Calculated properties

When orthorhombic Sc4P2SbAsO16 [Immm] (-2.4% uniaxial strain along [010]) is calculated with HSE06 hybrid DFT, the computed minimum direct energy gap is 2.659 eV and the median photon energy of the optical transitions is 10.85 eV.
When C4H4GaI3N2 [P-1] is calculated with r²SCAN+D4 (remark: doubtful), the electron band mass is 5.12 m_e.
We ran HSE06 hybrid DFT on triclinic Rb2TeSeS4 [P1] (+2.4% uniaxial strain along [001]) and found that its computed minimum direct energy gap is 2.070 eV, its energy difference ΔE with respect to the unstrained lattice is 0.563 meV atom⁻¹ and its uniaxial stress σ (positive in tension) is 0.220 GPa.
We ran DFT-LDA on trigonal Hf2Ni12Si7 [P-3] (remark: doubtful: it includes the strain energy of another functional's geometry) and found that its enthalpy of formation is -0.7 eV per atom.
We ran r²SCAN+D3(BJ) on Hf2Sn3S10 [C2/m] and found that its electron band mass is 0.57 m_e.
When cubic VSn [P213] (on the lattice of VGe) is calculated with HSE06 hybrid DFT, the incompressibility is 339 GPa.
When BiMoN2 [R-3m] is calculated with MACE-MPA-0 (machine-learned potential) (remark: doubtful: it relaxed to a cell whose proportions differ from the given one's by over 8%), the volume is 13 A^3/atom.
When triclinic CsNbI5Cl [P1] is calculated with evGW0@r²SCAN, the computed band gap Eg is 1.9 eV.
When trigonal Mo3Se4Te2 [P3m1] (at 1 GPa) is calculated with rev-vdW-DF2, the volume is 22 A^3/atom.
When Ni2TeSe3 [Pm] is calculated with r²SCAN+D3(BJ), the volume is 19 A^3/atom.
We ran LAK on normal spinel magnesium orthostannate and found that its volume is 11 A^3/atom.
When cubic NaTlMnH6 [F-43m] is calculated with rSCAN (remark: not the ground state), the electron band mass is 0.42 m_e.
We ran r2SCAN meta-GGA on trigonal Ti9Mn3CN2 [P-3m1] and found that its DOS near EF (about ±0.4 eV) is 0.731 states/eV per atom, its spin polarization ratio near the Fermi energy is -29.71 % and its maximum local spin moment is 3.953 Bohr magnetons.
We ran r2SCAN meta-GGA on orthorhombic Ta5Fe [Cmmm] (spins alternating (110) planes) and found that its mass density is 15.74 g cm⁻³ and its mean nearest-neighbour distance is 2.728 angstrom.
When tetragonal VPd6In [P4/mmm] (at 2.5 GPa) is calculated with HSE06 hybrid DFT, the magnetic moment per atom is 0.1 μB/atom.
We ran rVV10 on triclinic C28H24N2O4Te4 [P-1] and found that its volume is 11 A^3/atom.
We ran DFT-LDA on tetragonal LaOs2Cd2C [P4/mmm] and found that its DOS near EF (about ±0.2 eV) is 0.629 states/eV per atom, its Voigt–Reuss–Hill shear modulus is 89.64 GPa, its isotropic Young's modulus in the Voigt–Reuss–Hill (VRH) scheme is 229.9 GPa, its second-order elastic constant C11 is 375.0 GPa, its second-order elastic constant C12 is 110.2 GPa and its second-order elastic constant C13 is 111.3 GPa.
We ran PET-OMat-S (machine-learned potential) on Ti5WCo4 [P4/mmm] and found that its volume is 14 A^3/atom.
When monoclinic HfWO5 [Pm] is calculated with WC, the electron band mass is 0.98 m_e.
When hexagonal YAuO2 [P63/mmc] (+3% uniaxial strain along [11-20], other dimensions held) is calculated with DFT-LDA, the computed band gap Eg is 2.5 eV.
We ran LAK on monoclinic YAgSSe [P21] (at 2 GPa) and found that its electron band mass is 0.63 m_e.
When orthorhombic LiAgCu4Ga2S8 [Amm2] is calculated with DFT-LDA, the computed band gap Eg is 0.0 eV.
When hexagonal Zr3IrPdIn3 [P-6] is calculated with PBEsol+DMFT, the maximum long-time d-shell magnetic moment in the paramagnetic phase is 0.011 Bohr magnetons, the maximum short-time (τ = 0) d-shell moment is 0.792 Bohr magnetons and the QP mass enhancement is 1.003.
When SnO2 [Fd-3m] (+1.5% shear strain between [110] and [001]) is calculated with rigid-ion Morse (force field), the energy difference ΔE with respect to the unstrained lattice is 0.783 meV atom⁻¹ and the τ is 1.115 GPa.
We ran r2SCAN meta-GGA on cubic Sc2Ru6C [Fm-3m] and found that its mass density is 9.346 g cm⁻³, its mean nearest-neighbour distance is 2.232 angstrom, its a is 7.955 angstrom and its average of the 12 shortest interatomic distances from the Sc site is 2.814 angstrom.
We ran SevenNet-l3i5 (machine-learned potential) on trigonal MgHg2Zn3Te6 [P3m1] and found that its lowest Γ-point phonon frequency excluding acoustic modes (imaginary reported as negative) is 16.79 cm⁻¹.
When trigonal KGeBiI6 [P312] is calculated with DFT (PBEsol) (remark: without LO-TO splitting), the highest Γ-point phonon frequency is 149 cm⁻¹.
We ran DFT-LDA on hexagonal TaGe [P63/mmc] (remark: doubtful: it includes the strain energy of another functional's geometry) and found that its structural energy difference relative to the P213 form is 171.9 meV atom⁻¹.
We ran mBEEF on cubic palladium diselenide (+3.6% shear strain between [110] and [001]) and found that its energy difference ΔE with respect to the unstrained lattice is 2.329 meV atom⁻¹ and its τ is 1.013 GPa.
When tetragonal Nb2Ir2GaBi [I-42d] is calculated with r2SCAN meta-GGA (remark: doubtful), the harmonic average of the effective mass of holes over crystal directions is 0.533 m_e.
We ran DFT-LDA on tetragonal Na2SiMoN4 [I-4] and found that its volume is 13 A^3/atom.
When rhombohedral BeCd6Te7 [R3] is calculated with GLLB-SC, the electron band mass is 0.10 m_e.